Task: estimate the LAK on r2SCAN geometries result for a metal with a share of the trapped electrons at interstitial H (charge -1; with two electrons trapped on metals) in amorphous In-Zn mixed oxide with a molar In-to-Zn ratio of 1:3 (remark: such values missed their lab check, which had only other elements; a learned potential made the glass; most sites may ionize in a larger cell; some sites include a lasting rearrangement of the glass; most sites are probably less stable than at charge +1).
Answer: ¹¹⁵In NMR quadrupolar coupling magnitude abs(C_Q), averaged over 14 In sites 229 MHz, magnitude of the ¹¹⁵In NQCC C_Q, lowest of 14 In-occupied sites 127 MHz, ¹¹⁵In nuclear quadrupole coupling constant C_Q (absolute value, maximum over 14 indium sites) 409 MHz, standard deviation (1σ) of the magnitude of the ¹¹⁵In quadrupolar coupling constant C_Q over 14 In sites 87 MHz, mean magnitude of the ¹¹⁵In quadrupolar coupling constant C_Q over the 4 sites coordinated by 3 O 317 MHz and mean magnitude of the ¹¹⁵In quadrupolar coupling constant C_Q over the 8 sites coordinated by 4 O 204 MHz

Q: What does LAK on r2SCAN geometries give for the metal atom (of those within 4 Å) whose 1s level changes most at interstitial H (charge +1) in amorphous InGaZnO4 (cooled at 3 K/ps) (remark: such values missed their lab check, which had only other elements; a learned potential made the glass; some sites include a lasting rearrangement of the glass)?
A: The ¹¹⁵In NMR quadrupolar coupling magnitude abs(C_Q), averaged over 15 In sites is 245 MHz, the magnitude of the ¹¹⁵In NQCC C_Q, lowest of 15 In-occupied sites is 138 MHz, the ¹¹⁵In nuclear quadrupole coupling constant C_Q (absolute value, maximum over 15 indium sites) is 355 MHz, the standard deviation (1σ) of the magnitude of the ¹¹⁵In quadrupolar coupling constant C_Q over 15 In sites is 62 MHz, the mean magnitude of the ¹¹⁵In quadrupolar coupling constant C_Q over the 7 sites coordinated by 5 O is 270 MHz and the mean magnitude of the ¹¹⁵In quadrupolar coupling constant C_Q over the 8 sites coordinated by 6 O is 222 MHz.

Q: What does r2SCAN give for a metal with a share of the trapped electrons at an O vacancy holding one H (charge -1; with two electrons trapped on metals) in amorphous In-Ga-Zn oxide (In:Ga:Zn = 3:2:1) (remark: such values missed their lab check, which had only other elements; a learned potential made the glass; most sites may ionize in a larger cell; some sites include a lasting rearrangement of the glass; most sites are probably less stable than at charge +1)?
A: The ¹¹⁵In NMR quadrupolar coupling magnitude abs(C_Q), averaged over 9 In sites is 267 MHz, the magnitude of the ¹¹⁵In NQCC C_Q, lowest of 9 In-occupied sites is 134 MHz, the ¹¹⁵In nuclear quadrupole coupling constant C_Q (absolute value, maximum over 9 indium sites) is 422 MHz and the standard deviation (1σ) of the magnitude of the ¹¹⁵In quadrupolar coupling constant C_Q over 9 In sites is 98 MHz.

Q: What does HSE06 on r2SCAN geometries give for a metal with a share of the trapped electrons at an O vacancy holding one H (charge -1; with two electrons trapped on metals) in amorphous oxide with a metal composition of In:Ga:Zn = 5:1:3 (remark: such values missed their lab check, which had only other elements; a learned potential made the glass; most sites may ionize in a larger cell; most sites are probably less stable than at charge +1)?
A: The ¹¹⁵In NMR quadrupolar coupling magnitude abs(C_Q), averaged over 10 In sites is 276 MHz, the magnitude of the ¹¹⁵In NQCC C_Q, lowest of 10 In-occupied sites is 88 MHz, the ¹¹⁵In nuclear quadrupole coupling constant C_Q (absolute value, maximum over 10 indium sites) is 443 MHz, the standard deviation (1σ) of the magnitude of the ¹¹⁵In quadrupolar coupling constant C_Q over 10 In sites is 118 MHz, the mean magnitude of the ¹¹⁵In quadrupolar coupling constant C_Q over the 3 sites coordinated by 4 O is 244 MHz and the mean magnitude of the ¹¹⁵In quadrupolar coupling constant C_Q over the 4 sites coordinated by 5 O is 191 MHz.

Q: What does LAK on r2SCAN geometries give for a metal with a share of the trapped electrons at interstitial H (charge -1; with two electrons trapped on metals) in amorphous oxide with a metal composition of In:Ga:Zn = 4:1:1 (remark: such values missed their lab check, which had only other elements; a learned potential made the glass; some sites may ionize in a larger cell; some sites aren't minima in HSE06; most sites include a lasting rearrangement of the glass; most sites are probably less stable than at charge +1)?
A: The ¹¹⁵In NMR quadrupolar coupling magnitude abs(C_Q), averaged over 23 In sites is 271 MHz, the magnitude of the ¹¹⁵In NQCC C_Q, lowest of 23 In-occupied sites is 149 MHz, the ¹¹⁵In nuclear quadrupole coupling constant C_Q (absolute value, maximum over 23 indium sites) is 375 MHz, the standard deviation (1σ) of the magnitude of the ¹¹⁵In quadrupolar coupling constant C_Q over 23 In sites is 57 MHz, the mean magnitude of the ¹¹⁵In quadrupolar coupling constant C_Q over the 4 sites coordinated by 3 O is 328 MHz and the mean magnitude of the ¹¹⁵In quadrupolar coupling constant C_Q over the 15 sites coordinated by 4 O is 256 MHz.

Task: estimate the r2SCAN result for a metal with a share of the trapped electrons at an O vacancy holding one H (charge -1; with two electrons trapped on metals) in amorphous In-Ga oxide (In:Ga = 1:1) (remark: such values missed their lab check, which had only other elements; a learned potential made the glass; some sites may ionize in a larger cell; most sites are probably less stable than at charge +1).
Answer: ¹¹⁵In NMR quadrupolar coupling magnitude abs(C_Q), averaged over 13 In sites 287 MHz, magnitude of the ¹¹⁵In NQCC C_Q, lowest of 13 In-occupied sites 122 MHz, ¹¹⁵In nuclear quadrupole coupling constant C_Q (absolute value, maximum over 13 indium sites) 503 MHz, standard deviation (1σ) of the magnitude of the ¹¹⁵In quadrupolar coupling constant C_Q over 13 In sites 112 MHz, mean magnitude of the ¹¹⁵In quadrupolar coupling constant C_Q over the 4 sites coordinated by 4 O 264 MHz and mean magnitude of the ¹¹⁵In quadrupolar coupling constant C_Q over the 4 sites coordinated by 5 O 191 MHz

Task: estimate the LAK on r2SCAN geometries result for a metal with a share of the trapped electrons at interstitial H (charge -1; with two electrons trapped on metals) in amorphous oxide with a metal composition of In:Ga:Zn = 2:3:1 (remark: such values missed their lab check, which had only other elements; a learned potential made the glass; most sites may ionize in a larger cell; some sites include a lasting rearrangement of the glass; most sites are probably less stable than at charge +1).
Answer: ¹¹⁵In NMR quadrupolar coupling magnitude abs(C_Q), averaged over 7 In sites 262 MHz, magnitude of the ¹¹⁵In NQCC C_Q, lowest of 7 In-occupied sites 168 MHz, ¹¹⁵In nuclear quadrupole coupling constant C_Q (absolute value, maximum over 7 indium sites) 352 MHz and standard deviation (1σ) of the magnitude of the ¹¹⁵In quadrupolar coupling constant C_Q over 7 In sites 66 MHz

Task: estimate the LAK on r2SCAN geometries result for a metal with a share of the trapped electrons at an O vacancy holding one H (charge -1; with two electrons trapped on metals) in amorphous oxide with a metal composition of In:Ga:Zn = 1:4:1 (remark: such values missed their lab check, which had only other elements; a learned potential made the glass; some sites include a lasting rearrangement of the glass; most sites are probably less stable than at charge +1).
Answer: ¹¹⁵In NMR quadrupolar coupling magnitude abs(C_Q), averaged over 4 In sites 313 MHz, magnitude of the ¹¹⁵In NQCC C_Q, lowest of 4 In-occupied sites 145 MHz, ¹¹⁵In nuclear quadrupole coupling constant C_Q (absolute value, maximum over 4 indium sites) 525 MHz and standard deviation (1σ) of the magnitude of the ¹¹⁵In quadrupolar coupling constant C_Q over 4 In sites 158 MHz

Q: What does HSE06 on r2SCAN geometries give for the nearest metal to an H on metal at an O vacancy holding two H (charge 0) in amorphous oxide with a metal composition of In:Ga:Zn = 10:1:1 (remark: such values missed their lab check, which had only other elements; a learned potential made the glass)?
A: The ¹¹⁵In NMR quadrupolar coupling magnitude abs(C_Q), averaged over 7 In sites is 199 MHz, the magnitude of the ¹¹⁵In NQCC C_Q, lowest of 7 In-occupied sites is 82 MHz, the ¹¹⁵In nuclear quadrupole coupling constant C_Q (absolute value, maximum over 7 indium sites) is 323 MHz and the standard deviation (1σ) of the magnitude of the ¹¹⁵In quadrupolar coupling constant C_Q over 7 In sites is 88 MHz.

Q: What does LAK on r2SCAN geometries give for a metal with a share of the trapped electrons at an O vacancy (charge 0) in amorphous In-Zn oxide (In:Zn = 1:2) (remark: such values missed their lab check, which had only other elements; a learned potential made the glass; some sites may ionize in a larger cell; some sites aren't minima in HSE06; some sites include a lasting rearrangement of the glass)?
A: The ¹¹⁵In NMR quadrupolar coupling magnitude abs(C_Q), averaged over 10 In sites is 252 MHz, the magnitude of the ¹¹⁵In NQCC C_Q, lowest of 10 In-occupied sites is 61 MHz, the ¹¹⁵In nuclear quadrupole coupling constant C_Q (absolute value, maximum over 10 indium sites) is 469 MHz, the standard deviation (1σ) of the magnitude of the ¹¹⁵In quadrupolar coupling constant C_Q over 10 In sites is 116 MHz, the mean magnitude of the ¹¹⁵In quadrupolar coupling constant C_Q over the 4 sites coordinated by 3 O is 332 MHz and the mean magnitude of the ¹¹⁵In quadrupolar coupling constant C_Q over the 3 sites coordinated by 4 O is 243 MHz.

Q: What does r2SCAN give for the metal atom (of those within 4 Å) whose 1s level changes most at interstitial H (charge +1) in amorphous oxide with a metal composition of In:Ga:Zn = 2:1:2 (remark: such values missed their lab check, which had only other elements; a learned potential made the glass; some sites include a lasting rearrangement of the glass)?
A: The ¹¹⁵In NMR quadrupolar coupling magnitude abs(C_Q), averaged over 6 In sites is 214 MHz, the magnitude of the ¹¹⁵In NQCC C_Q, lowest of 6 In-occupied sites is 136 MHz, the ¹¹⁵In nuclear quadrupole coupling constant C_Q (absolute value, maximum over 6 indium sites) is 338 MHz, the standard deviation (1σ) of the magnitude of the ¹¹⁵In quadrupolar coupling constant C_Q over 6 In sites is 82 MHz, the mean magnitude of the ¹¹⁵In quadrupolar coupling constant C_Q over the 3 sites coordinated by 5 O is 264 MHz and the mean magnitude of the ¹¹⁵In quadrupolar coupling constant C_Q over the 3 sites coordinated by 6 O is 164 MHz.

Q: What does HSE06 on r2SCAN geometries give for the nearest metal to an H on metal at an O vacancy holding two H (charge 0) in amorphous In-Zn mixed oxide with a molar In-to-Zn ratio of 1:1 (remark: such values missed their lab check, which had only other elements; a learned potential made the glass; most sites include a lasting rearrangement of the glass)?
A: The ¹¹⁵In NMR quadrupolar coupling magnitude abs(C_Q), averaged over 5 In sites is 276 MHz, the magnitude of the ¹¹⁵In NQCC C_Q, lowest of 5 In-occupied sites is 108 MHz, the ¹¹⁵In nuclear quadrupole coupling constant C_Q (absolute value, maximum over 5 indium sites) is 413 MHz and the standard deviation (1σ) of the magnitude of the ¹¹⁵In quadrupolar coupling constant C_Q over 5 In sites is 114 MHz.